Relaxed structures from a DFT study of the etch step (*Ge)SiF3 + HF(g) + H2O(g) → *GeH + H2O(g) + SiF4(g) (HF breaking the last Si-Ge back bond, with H2O as the proton's relay; once the site has reacted with 2 HF) on Si0.5Ge0.5(100)-(2×1), with one H on each dimer atom

They can include metastable forms and reference structures, such as a clean host or a free molecule. Learned potentials proposed many of the starting structures, and made any amorphous part.

A slab (F3Ge28H25Si28), relaxed in r2SCAN+rVV10 with the first 32 atoms held:
84
Lattice="11.0667 0 0 0 11.0667 0 0 0 27.5" pbc="T T F"
H 3.598 0.842 6.015
H 9.121 0.841 6.005
H 4.704 1.916 6.021
H 10.257 1.954 6.036
H 0.807 3.582 6.037
H 6.372 3.599 6.017
H 1.93 4.685 6.029
H 7.483 4.721 6.046
H 9.133 6.326 6.044
H 3.584 6.371 6
H 4.724 7.489 6.036
H 10.237 7.505 6.044
H 0.831 9.102 6.049
H 6.342 9.119 6.042
H 1.928 10.234 6.017
H 7.467 10.225 6.018
Ge 2.767 0 6.959
Ge 8.3 0 6.959
Si 0 2.767 6.959
Ge 5.533 2.767 6.959
Ge 2.767 5.533 6.959
Si 8.3 5.533 6.959
Si 0 8.3 6.959
Si 5.533 8.3 6.959
Si 1.383 1.383 8.343
Ge 6.917 1.383 8.343
Si 4.15 4.15 8.343
Ge 9.683 4.15 8.343
Si 1.383 6.917 8.343
Si 6.917 6.917 8.343
Ge 4.15 9.683 8.343
Ge 9.683 9.683 8.343
Si 2.724 2.813 9.673
Si 0.054 5.513 9.704
Ge 5.535 5.532 9.7
Ge 2.731 8.286 9.747
Si 8.262 8.31 9.691
Si 5.551 11.047 9.712
Ge 0.011 0.014 9.778
Ge 8.331 2.751 9.784
Ge 4.109 1.379 10.974
Ge 9.658 6.887 10.987
Si 1.38 4.142 11.139
Si 6.914 4.169 11.054
Si 1.36 9.641 11.138
Si 9.734 1.41 11.2
Ge 4.175 6.93 11.172
Ge 6.917 9.679 11.17
Si 8.241 5.573 12.346
Ge 5.537 2.764 12.355
Si 2.755 11.062 12.351
Ge 10.985 8.235 12.494
Ge 8.37 0.025 12.609
Si 0.048 2.767 12.564
Ge 2.794 5.5 12.584
Si 5.518 8.31 12.603
Si 1.471 1.305 13.826
Ge 9.567 4.202 13.761
Si 6.946 6.868 13.834
Si 4.124 9.824 13.803
Ge 6.865 1.462 13.921
Ge 4.246 4.067 13.943
Ge 1.434 6.992 13.981
Si 9.75 9.653 13.951
H 10.3 5.303 14.551
Si 5.043 0.476 15.088
Ge 3.29 2.168 15.147
Si 6.058 5.092 15.118
Ge 2.336 8.964 15.111
Si 0.523 10.616 15.077
Ge 7.778 3.35 15.165
Ge 8.291 8.271 15.234
F 0.921 4.114 15.798
Si 1.121 5.686 15.93
H 7.327 9.165 16.027
H 9.072 7.429 16.242
H 5.382 0.039 16.473
H 5.705 5.499 16.507
H 0.203 11.022 16.477
H 2.908 2.48 16.596
H 8.222 2.997 16.591
H 2.728 8.632 16.558
F 2.526 5.796 16.667
F 0.046 6.188 16.976

A slab (F4Ge28H28OSi28), relaxed in r2SCAN+rVV10 with the first 32 atoms held:
89
Lattice="11.0667 0 0 0 11.0667 0 0 0 27.5" pbc="T T F"
H 3.598 0.842 6.015
H 9.121 0.841 6.005
H 4.704 1.916 6.021
H 10.257 1.954 6.036
H 0.807 3.582 6.037
H 6.372 3.599 6.017
H 1.93 4.685 6.029
H 7.483 4.721 6.046
H 9.133 6.326 6.044
H 3.584 6.371 6
H 4.724 7.489 6.036
H 10.237 7.505 6.044
H 0.831 9.102 6.049
H 6.342 9.119 6.042
H 1.928 10.234 6.017
H 7.467 10.225 6.018
Ge 2.767 0 6.959
Ge 8.3 0 6.959
Si 0 2.767 6.959
Ge 5.533 2.767 6.959
Ge 2.767 5.533 6.959
Si 8.3 5.533 6.959
Si 0 8.3 6.959
Si 5.533 8.3 6.959
Si 1.383 1.383 8.343
Ge 6.917 1.383 8.343
Si 4.15 4.15 8.343
Ge 9.683 4.15 8.343
Si 1.383 6.917 8.343
Si 6.917 6.917 8.343
Ge 4.15 9.683 8.343
Ge 9.683 9.683 8.343
Si 2.726 2.811 9.673
Si 0.054 5.513 9.703
Ge 5.534 5.533 9.704
Ge 2.736 8.284 9.746
Si 8.259 8.31 9.69
Si 5.55 11.045 9.712
Ge 0.012 0.014 9.776
Ge 8.329 2.757 9.785
Ge 4.109 1.376 10.976
Ge 9.654 6.886 10.984
Si 1.382 4.145 11.137
Si 6.917 4.176 11.06
Si 1.369 9.644 11.131
Si 9.732 1.41 11.192
Ge 4.177 6.933 11.181
Ge 6.905 9.67 11.172
Ge 5.539 2.762 12.353
Si 8.234 5.591 12.359
Si 2.763 11.055 12.358
Ge 10.992 8.237 12.473
Ge 8.366 0.02 12.591
Si 0.052 2.765 12.552
Ge 2.796 5.499 12.592
Si 5.513 8.305 12.627
Ge 9.563 4.19 13.742
Si 1.473 1.31 13.817
Si 4.112 9.812 13.83
Ge 6.86 1.442 13.911
Ge 4.255 4.065 13.946
Si 6.949 6.881 13.872
Si 9.756 9.654 13.918
Ge 1.428 7.001 13.979
H 10.299 5.289 14.548
Si 5.044 0.466 15.098
Ge 3.296 2.163 15.141
Ge 7.787 3.323 15.15
Si 6.08 5.072 15.122
Ge 2.301 8.979 15.125
Si 0.501 10.632 15.056
Ge 8.302 8.316 15.236
F 0.911 4.064 15.743
Si 0.997 5.647 15.878
H 7.391 9.278 15.997
H 9.085 7.496 16.26
F 5.202 8.054 16.26
H 5.392 0.055 16.487
H 5.735 5.402 16.534
H 0.161 11.037 16.452
H 2.908 2.481 16.59
H 8.246 2.969 16.572
H 2.615 8.668 16.592
F 2.365 5.782 16.726
F 10.958 6.076 16.926
H 4.83 7.714 17.086
H 3.473 6.55 17.969
O 4.161 7.121 18.343
H 4.742 6.54 18.842

A slab (F4Ge28H28OSi28), relaxed in r2SCAN+rVV10 with the first 32 atoms held:
89
Lattice="11.0667 0 0 0 11.0667 0 0 0 27.5" pbc="T T F"
H 3.598 0.842 6.015
H 9.121 0.841 6.005
H 4.704 1.916 6.021
H 10.257 1.954 6.036
H 0.807 3.582 6.037
H 6.372 3.599 6.017
H 1.93 4.685 6.029
H 7.483 4.721 6.046
H 9.133 6.326 6.044
H 3.584 6.371 6
H 4.724 7.489 6.036
H 10.237 7.505 6.044
H 0.831 9.102 6.049
H 6.342 9.119 6.042
H 1.928 10.234 6.017
H 7.467 10.225 6.018
Ge 2.767 0 6.959
Ge 8.3 0 6.959
Si 0 2.767 6.959
Ge 5.533 2.767 6.959
Ge 2.767 5.533 6.959
Si 8.3 5.533 6.959
Si 0 8.3 6.959
Si 5.533 8.3 6.959
Si 1.383 1.383 8.343
Ge 6.917 1.383 8.343
Si 4.15 4.15 8.343
Ge 9.683 4.15 8.343
Si 1.383 6.917 8.343
Si 6.917 6.917 8.343
Ge 4.15 9.683 8.343
Ge 9.683 9.683 8.343
Si 2.724 2.818 9.674
Si 0.055 5.515 9.707
Ge 5.524 5.537 9.703
Ge 2.73 8.284 9.747
Si 8.268 8.309 9.692
Si 5.554 11.048 9.711
Ge 0.013 0.008 9.773
Ge 8.331 2.75 9.782
Ge 4.113 1.383 10.968
Si 6.91 4.171 11.043
Ge 9.669 6.896 10.997
Si 1.381 4.149 11.145
Si 1.363 9.641 11.138
Si 9.736 1.4 11.188
Ge 4.151 6.921 11.188
Ge 6.921 9.677 11.167
Si 8.243 5.568 12.331
Si 2.765 11.062 12.34
Ge 5.535 2.772 12.353
Si 0.053 2.75 12.542
Ge 11.004 8.239 12.514
Ge 8.376 0.025 12.608
Ge 2.76 5.512 12.635
Si 5.513 8.308 12.587
Ge 9.573 4.18 13.725
Si 1.481 1.304 13.81
Si 6.933 6.858 13.81
Si 4.128 9.818 13.788
Ge 6.872 1.468 13.911
Ge 4.244 4.065 13.951
Si 9.768 9.668 13.96
Ge 1.407 7.012 14.065
H 10.351 5.288 14.458
Si 5.054 0.467 15.07
Ge 3.301 2.154 15.141
Si 6.066 5.089 15.116
Ge 2.366 8.98 15.143
Si 0.552 10.629 15.084
Ge 7.794 3.353 15.158
Ge 8.294 8.252 15.195
F 1.096 4.114 15.631
Si 0.915 5.663 15.973
H 7.325 9.142 16.011
H 9.039 7.401 16.22
H 0.23 0.042 16.461
H 5.399 0.025 16.454
H 5.724 5.507 16.506
H 2.919 2.443 16.596
H 8.243 2.994 16.583
H 2.822 8.688 16.572
F 10.663 5.717 16.842
F 2.114 5.953 16.968
F 0.253 8.372 17.26
H 10.572 8.835 17.646
H 8.543 9.461 17.806
H 9.527 10.628 17.948
O 9.382 9.713 18.211

A slab (F4Ge28H28OSi28), relaxed in r2SCAN+rVV10 with the first 32 atoms held:
89
Lattice="11.0667 0 0 0 11.0667 0 0 0 27.5" pbc="T T F"
H 3.598 0.842 6.015
H 9.121 0.841 6.005
H 4.704 1.916 6.021
H 10.257 1.954 6.036
H 0.807 3.582 6.037
H 6.372 3.599 6.017
H 1.93 4.685 6.029
H 7.483 4.721 6.046
H 9.133 6.326 6.044
H 3.584 6.371 6
H 4.724 7.489 6.036
H 10.237 7.505 6.044
H 0.831 9.102 6.049
H 6.342 9.119 6.042
H 1.928 10.234 6.017
H 7.467 10.225 6.018
Ge 2.767 0 6.959
Ge 8.3 0 6.959
Si 0 2.767 6.959
Ge 5.533 2.767 6.959
Ge 2.767 5.533 6.959
Si 8.3 5.533 6.959
Si 0 8.3 6.959
Si 5.533 8.3 6.959
Si 1.383 1.383 8.343
Ge 6.917 1.383 8.343
Si 4.15 4.15 8.343
Ge 9.683 4.15 8.343
Si 1.383 6.917 8.343
Si 6.917 6.917 8.343
Ge 4.15 9.683 8.343
Ge 9.683 9.683 8.343
Si 2.726 2.811 9.673
Si 0.054 5.512 9.702
Ge 5.535 5.533 9.704
Ge 2.735 8.284 9.746
Si 8.259 8.31 9.69
Si 5.55 11.045 9.712
Ge 0.012 0.014 9.776
Ge 8.329 2.757 9.785
Ge 4.109 1.376 10.976
Ge 9.654 6.885 10.984
Si 1.382 4.144 11.136
Si 6.917 4.176 11.062
Si 1.369 9.644 11.131
Si 9.731 1.41 11.193
Ge 4.177 6.933 11.179
Ge 6.906 9.67 11.172
Ge 5.54 2.761 12.355
Si 8.235 5.591 12.361
Si 2.762 11.057 12.358
Ge 10.992 8.236 12.472
Ge 8.366 0.019 12.593
Si 0.051 2.765 12.552
Ge 2.799 5.496 12.59
Si 5.514 8.305 12.626
Ge 9.563 4.19 13.745
Si 1.473 1.312 13.817
Si 4.114 9.814 13.827
Ge 6.862 1.443 13.914
Ge 4.257 4.066 13.947
Si 6.947 6.879 13.873
Si 9.756 9.651 13.919
Ge 1.43 6.997 13.975
H 10.302 5.288 14.55
Si 5.042 0.468 15.099
Ge 3.295 2.166 15.142
Si 6.078 5.074 15.129
Ge 2.301 8.979 15.117
Si 0.501 10.633 15.053
Ge 7.785 3.326 15.153
Ge 8.287 8.326 15.237
F 0.906 4.072 15.761
Si 0.998 5.655 15.881
H 7.366 9.308 15.96
H 9.047 7.525 16.291
F 5.211 8.043 16.268
H 5.384 0.052 16.49
H 5.738 5.399 16.541
H 0.164 11.035 16.451
H 2.907 2.483 16.592
H 8.242 2.972 16.576
H 2.619 8.667 16.585
F 2.363 5.796 16.733
F 10.959 6.1 16.923
H 4.872 7.662 17.09
H 3.516 6.502 17.978
O 4.258 7.004 18.347
H 3.864 7.657 18.932

A slab (Ge28H26Si27), relaxed in r2SCAN+rVV10 with the first 32 atoms held:
81
Lattice="11.0667 0 0 0 11.0667 0 0 0 27.5" pbc="T T F"
H 3.598 0.842 6.015
H 9.121 0.841 6.006
H 4.704 1.916 6.021
H 10.257 1.954 6.036
H 0.807 3.582 6.037
H 6.372 3.599 6.017
H 1.93 4.685 6.029
H 7.483 4.721 6.046
H 9.133 6.326 6.044
H 3.584 6.371 6
H 4.724 7.488 6.036
H 10.237 7.505 6.044
H 0.831 9.102 6.049
H 6.342 9.119 6.042
H 1.928 10.234 6.017
H 7.467 10.225 6.018
Ge 2.767 0 6.959
Ge 8.3 0 6.959
Si 0 2.767 6.959
Ge 5.533 2.767 6.959
Ge 2.767 5.533 6.959
Si 8.3 5.533 6.959
Si 0 8.3 6.959
Si 5.533 8.3 6.959
Si 1.383 1.383 8.343
Ge 6.917 1.383 8.343
Si 4.15 4.15 8.343
Ge 9.683 4.15 8.343
Si 1.383 6.917 8.343
Si 6.917 6.917 8.343
Ge 4.15 9.683 8.343
Ge 9.683 9.683 8.343
Si 2.72 2.813 9.673
Si 0.051 5.511 9.703
Ge 5.545 5.53 9.718
Ge 2.738 8.283 9.744
Si 8.261 8.303 9.692
Si 5.551 11.045 9.711
Ge 0.006 0.024 9.76
Ge 8.328 2.755 9.786
Ge 4.115 1.385 10.971
Ge 9.666 6.894 10.99
Si 1.365 4.133 11.138
Si 6.948 4.184 11.087
Si 1.367 9.67 11.099
Si 9.717 1.394 11.189
Ge 4.164 6.922 11.187
Ge 6.909 9.667 11.17
Si 2.767 11.057 12.342
Ge 5.536 2.774 12.352
Si 8.308 5.569 12.403
Ge 11.013 8.28 12.439
Si 0.03 2.734 12.547
Ge 8.351 0.016 12.61
Ge 2.756 5.502 12.596
Si 5.521 8.3 12.616
Si 1.462 1.289 13.805
Ge 9.597 4.139 13.824
Si 4.106 9.806 13.817
Ge 6.824 1.436 13.918
Ge 4.231 4.079 13.93
Si 6.963 6.861 13.851
Ge 1.408 7.038 13.934
Si 9.763 9.65 13.927
H 10.417 5.009 14.781
H 0.612 6.253 14.983
Si 5 0.472 15.097
Ge 3.258 2.187 15.126
Si 6.06 5.074 15.112
Ge 2.317 8.94 15.122
Si 0.523 10.611 15.075
Ge 7.749 3.3 15.157
Ge 8.357 8.231 15.234
H 7.443 9.091 16.12
H 9.2 7.351 16.167
H 5.343 0.052 16.487
H 5.709 5.473 16.505
H 0.191 11.036 16.468
H 2.828 2.534 16.56
H 8.171 2.955 16.593
H 2.715 8.591 16.563

A slab (F4Ge28H28OSi28), relaxed in r2SCAN+rVV10 with the first 32 atoms held:
89
Lattice="11.0667 0 0 0 11.0667 0 0 0 27.5" pbc="T T F"
H 3.598 0.842 6.015
H 9.121 0.841 6.005
H 4.704 1.916 6.021
H 10.257 1.954 6.036
H 0.807 3.582 6.037
H 6.372 3.599 6.017
H 1.93 4.685 6.029
H 7.483 4.721 6.046
H 9.133 6.326 6.044
H 3.584 6.371 6
H 4.724 7.489 6.036
H 10.237 7.505 6.044
H 0.831 9.102 6.049
H 6.342 9.119 6.042
H 1.928 10.234 6.017
H 7.467 10.225 6.018
Ge 2.767 0 6.959
Ge 8.3 0 6.959
Si 0 2.767 6.959
Ge 5.533 2.767 6.959
Ge 2.767 5.533 6.959
Si 8.3 5.533 6.959
Si 0 8.3 6.959
Si 5.533 8.3 6.959
Si 1.383 1.383 8.343
Ge 6.917 1.383 8.343
Si 4.15 4.15 8.343
Ge 9.683 4.15 8.343
Si 1.383 6.917 8.343
Si 6.917 6.917 8.343
Ge 4.15 9.683 8.343
Ge 9.683 9.683 8.343
Si 2.726 2.812 9.673
Si 0.054 5.513 9.702
Ge 5.534 5.533 9.704
Ge 2.735 8.284 9.746
Si 8.259 8.31 9.69
Si 5.55 11.045 9.712
Ge 0.012 0.013 9.776
Ge 8.329 2.757 9.784
Ge 4.109 1.376 10.975
Ge 9.655 6.886 10.984
Si 1.382 4.145 11.137
Si 6.917 4.177 11.061
Si 1.369 9.645 11.131
Si 9.732 1.41 11.192
Ge 4.176 6.933 11.181
Ge 6.905 9.67 11.172
Ge 5.539 2.762 12.353
Si 8.235 5.592 12.359
Si 2.763 11.055 12.358
Ge 10.992 8.237 12.474
Ge 8.366 0.019 12.591
Si 0.053 2.763 12.551
Ge 2.795 5.499 12.593
Si 5.512 8.305 12.626
Ge 9.564 4.189 13.741
Si 1.474 1.31 13.818
Si 4.112 9.812 13.83
Ge 6.86 1.441 13.911
Ge 4.254 4.065 13.945
Si 6.948 6.882 13.871
Si 9.755 9.654 13.919
Ge 1.428 7.001 13.981
H 10.302 5.286 14.547
Si 5.043 0.466 15.098
Ge 3.296 2.163 15.141
Ge 7.787 3.322 15.148
Si 6.081 5.071 15.118
Ge 2.301 8.979 15.125
Si 0.501 10.633 15.056
Ge 8.291 8.325 15.236
F 0.915 4.068 15.748
Si 0.985 5.652 15.881
H 7.371 9.298 15.973
F 5.193 8.048 16.231
H 9.057 7.517 16.281
H 5.39 0.054 16.488
H 5.741 5.398 16.532
H 0.162 11.038 16.453
H 2.909 2.481 16.59
H 8.243 2.973 16.572
H 2.617 8.67 16.592
F 2.341 5.801 16.746
F 10.93 6.074 16.915
H 4.845 7.694 17.063
H 3.493 6.554 17.968
O 4.233 7.065 18.327
H 4.832 6.416 18.708

A slab (F4Ge28H28OSi28), relaxed in r2SCAN+rVV10 with the first 32 atoms held:
89
Lattice="11.0667 0 0 0 11.0667 0 0 0 27.5" pbc="T T F"
H 3.598 0.842 6.015
H 9.121 0.841 6.005
H 4.704 1.916 6.021
H 10.257 1.954 6.036
H 0.807 3.582 6.037
H 6.372 3.599 6.017
H 1.93 4.685 6.029
H 7.483 4.721 6.046
H 9.133 6.326 6.044
H 3.584 6.371 6
H 4.724 7.489 6.036
H 10.237 7.505 6.044
H 0.831 9.102 6.049
H 6.342 9.119 6.042
H 1.928 10.234 6.017
H 7.467 10.225 6.018
Ge 2.767 0 6.959
Ge 8.3 0 6.959
Si 0 2.767 6.959
Ge 5.533 2.767 6.959
Ge 2.767 5.533 6.959
Si 8.3 5.533 6.959
Si 0 8.3 6.959
Si 5.533 8.3 6.959
Si 1.383 1.383 8.343
Ge 6.917 1.383 8.343
Si 4.15 4.15 8.343
Ge 9.683 4.15 8.343
Si 1.383 6.917 8.343
Si 6.917 6.917 8.343
Ge 4.15 9.683 8.343
Ge 9.683 9.683 8.343
Si 2.725 2.812 9.67
Si 0.055 5.511 9.703
Ge 5.536 5.533 9.703
Ge 2.732 8.287 9.748
Si 8.262 8.31 9.689
Si 5.55 11.048 9.712
Ge 0.01 0.014 9.78
Ge 8.332 2.751 9.785
Ge 4.108 1.381 10.973
Ge 9.655 6.884 10.982
Si 1.378 4.136 11.136
Si 6.915 4.168 11.055
Si 1.364 9.644 11.14
Si 9.731 1.407 11.204
Ge 4.175 6.934 11.175
Ge 6.917 9.68 11.168
Si 8.246 5.57 12.346
Si 2.756 0.005 12.357
Ge 5.536 2.764 12.356
Ge 10.977 8.237 12.484
Ge 8.36 0.026 12.614
Si 0.047 2.762 12.566
Ge 2.798 5.49 12.576
Si 5.52 8.317 12.606
Si 1.469 1.308 13.84
Ge 9.579 4.206 13.764
Si 6.946 6.867 13.831
Si 4.137 9.846 13.807
Ge 6.855 1.463 13.93
Ge 4.242 4.063 13.942
Si 9.751 9.653 13.946
Ge 1.444 6.994 13.952
H 10.334 5.291 14.545
Si 5.033 0.493 15.121
Si 6.059 5.09 15.111
Ge 2.345 8.969 15.084
Si 0.518 10.612 15.083
Ge 3.276 2.185 15.171
Ge 7.783 3.353 15.159
Ge 8.325 8.237 15.23
Si 1.242 5.852 16.013
H 7.4 9.086 16.113
F 0.726 4.364 16.186
H 9.154 7.351 16.166
H 5.393 0.049 16.495
H 5.714 5.498 16.503
H 2.753 8.562 16.505
H 0.161 11.001 16.474
H 2.875 2.548 16.6
H 8.219 3.005 16.59
F 2.736 5.778 16.554
F 0.462 6.7 17.128
F 2.647 10.992 17.702
H 2.057 10.326 18.046
H 0.893 8.426 18.105
O 1.046 9.209 18.649
H 1.312 8.874 19.51

A slab (F4Ge28H28OSi28), relaxed in r2SCAN+rVV10 with the first 32 atoms held:
89
Lattice="11.0667 0 0 0 11.0667 0 0 0 27.5" pbc="T T F"
H 3.598 0.842 6.015
H 9.121 0.841 6.005
H 4.704 1.916 6.021
H 10.257 1.954 6.036
H 0.807 3.582 6.037
H 6.372 3.599 6.017
H 1.93 4.685 6.029
H 7.483 4.721 6.046
H 9.133 6.326 6.044
H 3.584 6.371 6
H 4.724 7.489 6.036
H 10.237 7.505 6.044
H 0.831 9.102 6.049
H 6.342 9.119 6.042
H 1.928 10.234 6.017
H 7.467 10.225 6.018
Ge 2.767 0 6.959
Ge 8.3 0 6.959
Si 0 2.767 6.959
Ge 5.533 2.767 6.959
Ge 2.767 5.533 6.959
Si 8.3 5.533 6.959
Si 0 8.3 6.959
Si 5.533 8.3 6.959
Si 1.383 1.383 8.343
Ge 6.917 1.383 8.343
Si 4.15 4.15 8.343
Ge 9.683 4.15 8.343
Si 1.383 6.917 8.343
Si 6.917 6.917 8.343
Ge 4.15 9.683 8.343
Ge 9.683 9.683 8.343
Si 2.725 2.814 9.67
Si 0.056 5.511 9.705
Ge 5.532 5.533 9.705
Ge 2.73 8.286 9.748
Si 8.264 8.309 9.689
Si 5.552 11.048 9.713
Ge 0.011 0.012 9.775
Ge 8.33 2.754 9.785
Ge 4.112 1.386 10.971
Ge 9.662 6.89 10.987
Si 1.378 4.136 11.141
Si 6.916 4.173 11.059
Si 1.362 9.646 11.137
Si 9.733 1.404 11.194
Ge 4.162 6.925 11.179
Ge 6.921 9.678 11.168
Si 2.759 0.005 12.346
Si 8.249 5.576 12.349
Ge 5.539 2.765 12.36
Ge 10.987 8.239 12.492
Ge 8.373 0.026 12.61
Si 0.054 2.747 12.559
Ge 2.785 5.486 12.6
Si 5.52 8.306 12.592
Ge 9.572 4.179 13.746
Si 1.478 1.299 13.84
Si 6.948 6.872 13.833
Si 4.138 9.836 13.779
Ge 6.862 1.456 13.926
Ge 4.243 4.055 13.954
Ge 1.433 7.001 13.985
Si 9.76 9.659 13.953
H 10.352 5.266 14.516
Si 5.044 0.469 15.101
Si 6.063 5.092 15.113
Ge 2.359 8.97 15.08
Si 0.533 10.61 15.097
Ge 3.293 2.158 15.169
Ge 7.782 3.348 15.165
Ge 8.233 8.34 15.225
F 1.017 4.176 15.845
Si 0.926 5.758 15.948
H 7.217 9.295 15.871
H 8.914 7.578 16.356
H 5.392 0.02 16.477
H 5.713 5.501 16.504
H 2.846 8.595 16.477
H 0.2 11.006 16.493
H 2.914 2.477 16.614
H 8.231 3.002 16.591
F 10.716 6.094 16.824
F 2.124 6.103 16.965
F 2.672 10.78 17.958
H 1.987 7.72 18.265
H 2.348 9.94 18.265
O 1.754 8.499 18.786
H 1.932 8.266 19.701

A slab (F4Ge28H28OSi28), relaxed in r2SCAN+rVV10 with the first 32 atoms held:
89
Lattice="11.0667 0 0 0 11.0667 0 0 0 27.5" pbc="T T F"
H 3.598 0.842 6.015
H 9.121 0.841 6.005
H 4.704 1.916 6.021
H 10.257 1.954 6.036
H 0.807 3.582 6.037
H 6.372 3.599 6.017
H 1.93 4.685 6.029
H 7.483 4.721 6.046
H 9.133 6.326 6.044
H 3.584 6.371 6
H 4.724 7.489 6.036
H 10.237 7.505 6.044
H 0.831 9.102 6.049
H 6.342 9.119 6.042
H 1.928 10.234 6.017
H 7.467 10.225 6.018
Ge 2.767 0 6.959
Ge 8.3 0 6.959
Si 0 2.767 6.959
Ge 5.533 2.767 6.959
Ge 2.767 5.533 6.959
Si 8.3 5.533 6.959
Si 0 8.3 6.959
Si 5.533 8.3 6.959
Si 1.383 1.383 8.343
Ge 6.917 1.383 8.343
Si 4.15 4.15 8.343
Ge 9.683 4.15 8.343
Si 1.383 6.917 8.343
Si 6.917 6.917 8.343
Ge 4.15 9.683 8.343
Ge 9.683 9.683 8.343
Si 2.72 2.813 9.672
Si 0.052 5.51 9.704
Ge 5.542 5.528 9.7
Ge 2.731 8.286 9.746
Si 8.263 8.31 9.689
Si 5.551 11.049 9.711
Ge 0.01 0.017 9.779
Ge 8.334 2.75 9.788
Ge 4.104 1.379 10.97
Ge 9.655 6.885 10.986
Si 1.362 4.128 11.141
Si 6.923 4.171 11.061
Si 1.363 9.647 11.135
Si 9.738 1.412 11.21
Ge 4.179 6.928 11.163
Ge 6.927 9.688 11.165
Ge 5.534 2.762 12.349
Si 2.752 0.004 12.355
Si 8.252 5.573 12.361
Ge 10.974 8.249 12.482
Ge 8.377 0.028 12.623
Si 0.04 2.757 12.598
Ge 2.789 5.486 12.557
Si 5.526 8.318 12.582
Ge 9.558 4.196 13.802
Si 6.937 6.88 13.819
Si 4.142 9.828 13.779
Si 1.464 1.287 13.856
Ge 6.861 1.467 13.921
Ge 4.225 4.058 13.925
Ge 1.452 7.01 13.93
Si 9.761 9.654 13.969
H 10.304 5.275 14.613
Si 5.049 0.469 15.082
Si 6.012 5.119 15.086
Ge 2.368 8.951 15.076
Si 0.553 10.578 15.102
Ge 3.295 2.156 15.15
Ge 7.717 3.38 15.162
Ge 8.303 8.249 15.232
F 1.07 4.131 15.727
Si 1.205 5.708 15.874
F 10.346 2.035 16.07
H 7.367 9.116 16.087
H 9.103 7.369 16.196
H 5.391 0.023 16.464
H 5.655 5.531 16.475
H 2.768 8.59 16.514
H 0.296 10.858 16.537
H 2.937 2.472 16.606
H 8.022 3.059 16.63
F 2.59 5.863 16.641
H 10.398 2.618 16.836
F 0.111 6.075 16.988
H 10.539 4.471 17.85
O 10.366 3.552 18.096
H 9.479 3.548 18.467

A slab (Ge28H26Si27), relaxed in r2SCAN+rVV10 with the first 32 atoms held:
81
Lattice="11.0667 0 0 0 11.0667 0 0 0 27.5" pbc="T T F"
H 3.598 0.842 6.015
H 9.121 0.841 6.005
H 4.704 1.916 6.021
H 10.257 1.954 6.036
H 0.807 3.582 6.037
H 6.372 3.599 6.017
H 1.93 4.685 6.029
H 7.483 4.721 6.046
H 9.133 6.326 6.044
H 3.584 6.371 6
H 4.724 7.489 6.036
H 10.237 7.505 6.044
H 0.831 9.102 6.049
H 6.342 9.119 6.042
H 1.928 10.234 6.017
H 7.467 10.225 6.018
Ge 2.767 0 6.959
Ge 8.3 0 6.959
Si 0 2.767 6.959
Ge 5.533 2.767 6.959
Ge 2.767 5.533 6.959
Si 8.3 5.533 6.959
Si 0 8.3 6.959
Si 5.533 8.3 6.959
Si 1.383 1.383 8.343
Ge 6.917 1.383 8.343
Si 4.15 4.15 8.343
Ge 9.683 4.15 8.343
Si 1.383 6.917 8.343
Si 6.917 6.917 8.343
Ge 4.15 9.683 8.343
Ge 9.683 9.683 8.343
Si 2.721 2.812 9.672
Si 0.052 5.512 9.704
Ge 5.546 5.53 9.721
Ge 2.739 8.284 9.744
Si 8.259 8.303 9.691
Si 5.551 11.046 9.712
Ge 0.004 0.027 9.758
Ge 8.327 2.755 9.787
Ge 4.115 1.386 10.971
Ge 9.668 6.897 10.991
Si 1.365 4.131 11.139
Si 6.952 4.186 11.091
Si 1.371 9.677 11.093
Si 9.715 1.391 11.189
Ge 4.162 6.919 11.19
Ge 6.907 9.666 11.169
Si 2.767 11.058 12.343
Ge 5.534 2.776 12.352
Si 8.31 5.574 12.409
Ge 11.016 8.29 12.428
Si 0.028 2.732 12.546
Ge 8.347 0.015 12.611
Ge 2.75 5.501 12.597
Si 5.518 8.299 12.618
Si 1.46 1.289 13.804
Ge 9.596 4.13 13.829
Si 4.099 9.8 13.818
Ge 6.817 1.432 13.916
Ge 4.229 4.078 13.932
Si 6.96 6.862 13.854
Ge 1.395 7.04 13.926
Si 9.76 9.651 13.923
H 10.427 4.974 14.799
H 0.566 6.264 14.953
Si 4.996 0.468 15.097
Ge 3.256 2.184 15.128
Si 6.058 5.072 15.113
Ge 2.308 8.934 15.122
Si 0.517 10.61 15.072
Ge 7.743 3.295 15.157
Ge 8.379 8.211 15.233
H 9.251 7.3 16.106
H 7.505 9.045 16.18
H 5.344 0.051 16.486
H 5.706 5.471 16.507
H 0.183 11.034 16.464
H 2.826 2.526 16.563
H 8.162 2.95 16.594
H 2.707 8.581 16.563
